Relaxed structures from a DFT study of an O vacancy near the interface of amorphous Al2O3 on ZnO(11-20)

They can include metastable forms and reference structures, such as a clean host or a free molecule. Learned potentials proposed many of the starting structures, and made any amorphous part.

A periodic cell (Al100O277Zn128), relaxed in HSE06:
505
Lattice="11.2082 10.4233 0 -11.2082 10.4233 0 0 0 24.4161" pbc="T T T"
Zn 7.547 13.111 0.258
Zn -3.699 13.156 0.253
O -7.271 7.172 0.503
O 3.955 7.173 0.51
O -1.563 1.748 0.572
Zn 3.838 5.165 0.607
O 7.54 10.047 0.628
O -3.656 10.052 0.579
Zn -1.66 10.219 0.582
Zn 9.537 10.21 0.587
O -1.523 12.172 0.583
Zn 3.837 15.589 0.607
O -3.648 4.581 0.736
O 1.862 4.639 0.742
O -3.667 15.06 0.723
O 1.863 15.065 0.743
Zn 1.842 2.629 0.78
O -1.741 7.291 0.821
Zn -3.582 7.936 0.8
Zn 2 7.926 0.776
Zn 7.63 7.933 0.818
O -9.238 9.824 0.843
O 2.032 9.821 0.84
O -7.44 12.518 0.831
O 3.786 12.515 0.833
Zn 1.864 13.058 0.783
O -1.736 17.719 0.82
Zn 1.982 18.351 0.769
Zn -1.896 5.249 0.909
Zn -7.491 10.506 0.919
Zn 3.776 10.506 0.935
Zn -1.899 15.682 0.911
O -4.495 12.517 2.192
O 6.719 12.468 2.226
Zn -0.884 2.507 2.266
O 4.735 4.672 2.284
Zn -4.571 5.213 2.262
O -4.529 7.214 2.343
Zn -6.385 7.823 2.252
Zn 4.833 7.819 2.261
O -6.349 9.813 2.326
O -0.822 9.784 2.335
O 4.914 9.813 2.35
Zn -4.492 10.562 2.289
Zn -0.861 12.964 2.259
O 4.729 15.072 2.281
Zn -4.562 15.667 2.283
O 1.024 1.981 2.385
O -0.812 4.517 2.361
O 1.117 7.186 2.426
O 6.705 7.26 2.396
Zn -0.736 7.827 2.416
O 10.315 9.798 2.374
Zn -10.224 10.412 2.378
Zn 1.038 10.419 2.359
Zn 6.786 10.518 2.396
O 1.042 12.411 2.385
Zn -6.337 13.122 2.383
Zn 4.886 13.101 2.391
O -0.813 14.968 2.365
O 1.105 17.622 2.428
Zn -0.747 18.261 2.424
Zn 1.023 5.229 2.463
Zn 1.026 15.666 2.461
O -1.758 1.918 3.929
O -3.625 4.606 3.928
O -7.301 7.212 3.901
O 3.908 7.221 3.904
O -3.6 9.804 3.89
O -7.306 12.409 3.942
O -1.732 12.395 3.928
O 3.901 12.402 3.946
Zn -3.596 13.052 3.856
Zn 7.612 13.063 3.865
O -3.624 15.023 3.924
Zn 2.018 2.579 3.98
O 2.018 4.564 4
Zn -1.748 5.178 3.989
Zn 3.867 5.24 3.954
O -1.721 7.162 3.99
Zn -3.589 7.816 3.96
Zn 2.039 7.843 4.021
Zn 7.631 7.999 3.979
O -9.193 9.817 3.986
O 2.038 9.816 3.99
Zn 9.255 10.346 3.959
Zn -7.317 10.42 3.955
Zn -1.729 10.416 3.958
Zn 3.913 10.417 3.962
Zn 2.025 13.011 3.985
O 2.017 14.994 3.999
Zn -1.764 15.628 3.991
Zn 3.874 15.653 3.953
O -1.755 17.615 3.991
Zn 2.041 18.269 4.019
Zn 6.82 10.346 5.377
Zn -0.793 2.544 5.534
Zn 4.849 7.809 5.545
O 4.909 9.788 5.533
O 10.377 9.78 5.535
Zn -4.501 10.407 5.541
O 6.724 12.342 5.502
O -4.497 12.39 5.514
Zn -0.782 13.003 5.547
Zn -4.511 15.648 5.542
O 1.088 1.958 5.601
O -0.783 4.533 5.58
O 4.824 4.588 5.553
Zn -4.521 5.2 5.559
Zn 1.079 5.176 5.625
O -4.508 7.179 5.589
O 1.101 7.161 5.622
O 6.723 7.209 5.56
Zn -6.374 7.803 5.55
Zn -0.773 7.786 5.599
O -6.372 9.78 5.554
O -0.778 9.77 5.575
Zn -10.163 10.4 5.586
Zn 1.09 10.407 5.603
O 1.092 12.386 5.604
Zn -6.362 13.025 5.561
Zn 4.863 12.996 5.562
O -0.785 14.986 5.579
O 4.82 14.985 5.554
Zn 1.082 15.611 5.624
O 1.092 17.595 5.618
Zn -0.782 18.221 5.594
O -3.571 4.521 7.146
O -3.559 9.752 7.15
O 7.64 9.761 7.106
Zn -3.552 12.987 7.137
Zn 7.653 12.956 7.13
O -3.571 14.971 7.141
O -1.68 1.925 7.191
Zn 2.041 2.564 7.216
O 2.036 4.546 7.226
Zn -1.698 5.138 7.222
Zn 3.901 5.179 7.19
O -1.694 7.126 7.213
O -7.298 7.155 7.176
O 3.925 7.162 7.17
Zn -3.558 7.774 7.21
Zn 2.05 7.779 7.236
Zn 7.651 7.784 7.202
O -9.19 9.762 7.189
O 2.063 9.761 7.194
Zn -7.316 10.389 7.168
Zn -1.691 10.373 7.226
Zn 3.945 10.384 7.15
Zn 9.511 10.367 7.215
O -7.291 12.373 7.173
O -1.682 12.355 7.187
O 3.925 12.367 7.174
Zn 2.052 12.987 7.219
O 2.033 14.969 7.225
Zn -1.696 15.58 7.227
Zn 3.899 15.595 7.189
O -1.693 17.564 7.215
Zn 2.038 18.204 7.237
Zn -0.735 2.517 8.809
O -0.753 4.499 8.835
O 4.841 4.54 8.808
Zn -4.493 5.146 8.761
O 6.734 7.136 8.844
Zn -0.736 7.743 8.815
Zn -6.349 7.766 8.795
Zn 4.862 7.768 8.797
O -6.355 9.744 8.764
O -0.745 9.724 8.842
O 4.863 9.742 8.766
O 10.45 9.726 8.837
Zn 6.74 10.348 8.761
Zn -10.105 10.374 8.826
Zn -4.476 10.351 8.79
Zn 1.12 10.369 8.819
O -4.456 12.336 8.777
O 6.752 12.332 8.779
Zn -0.732 12.94 8.809
Zn -6.322 12.979 8.777
Zn 4.889 12.977 8.78
O -0.754 14.923 8.834
O 4.84 14.96 8.808
Zn -4.494 15.578 8.761
Zn -0.738 18.169 8.819
O 1.15 1.933 8.865
Zn 1.114 5.131 8.869
O -4.479 7.129 8.85
O 1.137 7.12 8.868
O 1.151 12.354 8.862
Zn 1.114 15.554 8.87
O 1.133 17.542 8.872
O -3.544 4.485 10.33
O 7.693 9.68 10.347
O -3.545 14.909 10.328
O -1.62 1.829 10.442
Zn 3.915 5.134 10.438
O -7.25 7.117 10.427
O -1.649 7.067 10.422
O 3.96 7.117 10.426
O -9.163 9.711 10.402
O -3.513 9.678 10.361
O 2.051 9.71 10.404
Zn -7.305 10.369 10.37
Zn 3.908 10.369 10.367
O -1.62 12.25 10.44
O -7.219 12.356 10.401
O 3.989 12.355 10.402
Zn -3.482 12.926 10.374
Zn 7.726 12.925 10.373
Zn 3.915 15.557 10.438
O -1.65 17.49 10.424
Zn 2.116 2.536 10.487
O 2.043 4.531 10.496
Zn -1.668 5.071 10.493
Zn -3.515 7.71 10.464
Zn 2.09 7.745 10.467
Zn 7.694 7.713 10.461
Zn -1.633 10.252 10.545
Zn 9.57 10.255 10.544
Zn 2.116 12.957 10.486
O 2.043 14.952 10.495
Zn -1.668 15.494 10.494
Zn 2.089 18.168 10.467
O -6.281 9.727 11.928
O 4.928 9.728 11.928
Zn -0.578 2.364 12.019
Zn -4.404 5.076 12.01
O -4.41 12.254 12.044
O 6.797 12.254 12.044
Zn -0.579 12.786 12.02
Zn -4.403 15.501 12.009
O 1.306 1.785 12.147
O -0.684 4.342 12.081
Zn -0.746 7.609 12.084
Zn -6.333 7.733 12.068
Zn 4.875 7.734 12.068
Zn -10.009 10.235 12.149
Zn -4.391 10.221 12.065
Zn 1.202 10.234 12.147
Zn 6.818 10.222 12.053
O 1.306 12.208 12.147
Zn -6.32 12.912 12.076
Zn 4.887 12.911 12.076
O -0.684 14.765 12.081
O -6.311 14.936 12.093
O 4.897 14.936 12.093
Zn -0.746 18.032 12.084
Zn 1.157 5.086 12.228
O -4.474 7.062 12.239
O 6.734 7.063 12.237
O 1.221 7.152 12.238
O -0.687 9.592 12.209
Zn 1.157 15.508 12.227
O 1.22 17.575 12.239
O -0.688 20.017 12.205
O -3.195 4.121 13.133
O -3.195 14.545 13.131
O -1.985 6.5 13.204
O -3.137 9.251 13.187
O 8.071 9.253 13.181
O -8.541 9.402 13.214
O 2.667 9.402 13.215
O -1.986 16.923 13.203
O 2.467 4.167 13.399
O 3.751 6.776 13.407
O -7.479 12.022 13.379
O -1.905 11.952 13.422
O 3.728 12.021 13.38
O 9.303 11.952 13.422
Al -3.448 12.866 13.434
Al 7.759 12.865 13.433
O 2.466 14.589 13.398
O 3.751 17.198 13.407
Al -7.055 10.316 13.507
Al 4.154 10.316 13.507
Al -1.547 4.814 13.646
Al 4.003 5.021 13.601
Al -3.35 7.552 13.584
Al 7.859 7.554 13.581
Al 2.287 7.752 13.585
Al -1.547 15.238 13.646
Al 4.002 15.443 13.601
Al 2.288 18.175 13.584
Al 2.179 2.392 13.757
Al 2.178 12.815 13.757
Al -1.622 9.936 13.907
Al 9.585 9.938 13.903
O 0.211 5.543 14.349
O 0.209 15.965 14.35
O 0.571 2.868 14.364
O 0.57 13.29 14.364
O -5.68 9.983 14.471
O 5.526 9.98 14.473
O -0.12 0.26 14.611
O -0.12 10.682 14.616
Al -0.818 1.947 14.847
O -1.276 8.333 14.836
O -4.42 12.423 14.824
Al -0.819 12.369 14.849
O 6.787 12.421 14.823
O -1.274 18.757 14.83
O -6.291 14.637 14.858
O 4.914 14.634 14.858
O -1.689 3.703 15.078
O 1.353 8.117 15.088
O -1.691 14.126 15.079
O 1.354 18.541 15.088
Al -0.07 7.065 15.152
Al -0.068 17.488 15.151
Al 1.282 4.344 15.295
O -3.691 7.316 15.332
O 7.519 7.321 15.331
Al 1.279 14.765 15.297
Al -4.424 10.692 15.388
Al 6.783 10.689 15.387
O -2.662 10.383 15.518
O 8.546 10.38 15.517
O 2.743 5.549 15.702
Al -10.229 9.855 15.709
Al 0.979 9.853 15.713
O -8.8 10.797 15.728
O 2.41 10.792 15.734
O 2.741 15.97 15.702
O 2.511 2.988 15.781
O 2.509 13.409 15.782
Al -5.059 13.641 15.954
Al 6.147 13.639 15.954
Al 3.779 4.151 16.258
O -4.352 4.851 16.259
O -6.232 7.702 16.336
O 4.977 7.702 16.338
Al -2.24 7.804 16.274
Al 3.776 14.573 16.258
O -4.351 15.278 16.259
Al -2.237 18.234 16.27
Al -4.901 6.524 16.432
Al 6.311 6.528 16.43
O -1.078 1.824 16.607
O -0.914 6.657 16.641
O -1.08 12.247 16.61
O -0.914 17.084 16.639
Al -1.235 3.581 16.779
Al -1.24 14.004 16.781
O 0.358 4.377 16.868
Al -8.055 11.934 16.859
Al 3.153 11.932 16.862
O -6.563 13.109 16.934
O 4.643 13.108 16.936
O 0.354 14.799 16.869
Al 3.44 6.739 16.982
Al 3.438 17.162 16.98
O -4.875 10.498 17.072
O 6.334 10.493 17.072
Al -1.762 10.613 17.084
Al 9.446 10.616 17.082
O -0.127 9.736 17.211
O -0.128 20.158 17.205
O -3.943 13.17 17.357
O 7.261 13.166 17.356
O 4.532 5.365 17.478
O 4.534 15.79 17.475
Al -6.19 9.127 17.617
Al 5.021 9.127 17.621
O 1.725 6.816 17.724
O -2.511 8.792 17.682
O 8.7 8.791 17.683
O 1.723 17.238 17.722
O -7.277 10.493 17.843
O 3.934 10.494 17.85
Al -3.793 4.564 17.915
Al -3.793 14.993 17.917
Al 0.18 5.912 17.978
O -4.011 6.576 18.005
Al 0.177 16.334 17.978
O -4.013 17 18.006
O -2.025 4.426 18.14
O -2.025 14.853 18.144
Al -4.185 11.683 18.228
Al 7.021 11.68 18.229
O -7.35 7.904 18.397
O 3.861 7.903 18.401
O -9.056 12.038 18.445
O 2.152 12.034 18.447
O -2.533 11.162 18.621
O 8.674 11.162 18.618
O 2.769 4.163 18.899
Al -3.63 8.083 18.869
Al 7.579 8.084 18.869
Al -0.111 9.044 18.863
O 2.769 14.585 18.888
Al -0.117 19.462 18.856
Al 4.496 4.492 19.04
Al 4.496 14.912 19.035
Al 1.319 3.06 19.125
O -0.52 7.321 19.125
Al 2.345 7.661 19.141
O -5.076 9.096 19.136
O 6.134 9.097 19.142
Al 1.321 13.481 19.121
O -0.524 17.738 19.125
Al 2.342 18.085 19.137
Al -8.381 10.567 19.183
Al 2.832 10.567 19.191
O -4.956 14.593 19.235
O 6.251 14.591 19.232
O -9.587 9.256 19.294
O 1.627 9.256 19.303
O -0.344 2.393 19.372
O 0.374 4.756 19.396
O -0.344 12.818 19.371
O 0.378 15.179 19.399
Al -1.247 3.954 19.733
Al -1.244 14.379 19.735
O -4.92 11.896 19.916
O 6.289 11.894 19.918
Al -1.526 11.695 20.084
Al 9.681 11.691 20.082
O -0.821 9.961 20.201
O 10.381 9.955 20.193
O -2.568 2.782 20.303
O -2.566 13.207 20.309
Al -5.489 10.255 20.432
Al 5.724 10.254 20.442
O 2.178 6.653 20.487
O -3.061 7.733 20.493
O 8.147 7.732 20.493
Al -4.24 13.556 20.51
Al 6.968 13.555 20.508
O 2.175 17.077 20.483
Al -1.412 6.965 20.635
O -7.293 10.308 20.641
Al -1.414 17.389 20.64
Al 2.332 4.818 20.682
O 3.919 10.31 20.651
Al 2.327 15.242 20.672
O 4.194 4.741 20.787
O 4.189 15.163 20.78
O 1.755 3.059 20.895
O -1.744 5.239 20.889
O 1.762 13.479 20.889
O -1.738 15.66 20.895
O -4.335 4.373 21.798
O -0.181 7.622 21.767
O -4.58 9.65 21.825
O 6.637 9.652 21.835
O -4.331 14.798 21.801
O -0.182 18.062 21.764
O -1.076 1.179 21.965
Al -0.331 9.954 21.96
O -9.828 10.583 22.021
O 1.385 10.594 22.036
O -1.069 11.617 21.973
Al -0.336 20.36 21.953
Al 5.29 5.079 22.104
O -5.753 6.836 22.142
O 5.462 6.838 22.149
Al 1.605 7.113 22.136
Al -4.116 7.783 22.104
Al 7.101 7.786 22.107
Al 5.285 15.501 22.097
Al 1.601 17.531 22.134
Al 1.643 1.961 22.206
Al 1.653 12.396 22.21
Al -8.068 10.115 22.318
Al 3.146 10.119 22.332
O 1.839 5.296 22.372
O 1.834 15.715 22.364
Al -2.562 4.946 22.479
O -8.273 8.28 22.521
O 2.941 8.282 22.527
Al -2.558 15.369 22.488
O -7.908 11.994 22.707
O 3.309 12 22.715
O -2.743 6.784 22.775
O -2.731 17.212 22.771
O -2.407 3.322 23.102
O -2.422 13.742 23.124
Al -1.089 2.271 23.363
Al -6.635 7.926 23.396
Al 4.583 7.926 23.4
O -1.043 9.231 23.429
Al -1.086 12.706 23.373
O -1.05 19.655 23.434
O 0.674 2.723 23.507
Al -0.987 7.37 23.537
O 0.681 13.182 23.502
O -6.579 14.588 23.495
O 4.631 14.589 23.493
Al -0.986 17.794 23.539
O -0.893 5.342 23.584
O -6.702 9.812 23.568
O 4.521 9.811 23.572
Al -4.856 10.163 23.594
Al 6.362 10.158 23.612
O -5.091 11.996 23.628
O 6.133 11.991 23.637
O -0.898 15.754 23.582
Al -6.661 12.813 23.661
Al 4.564 12.815 23.665
Al 0.854 5.143 23.779
O -4.826 8.252 23.79
O 6.399 8.251 23.798
Al 0.85 15.539 23.769
O 0.881 7.021 23.909
O 0.874 17.431 23.902
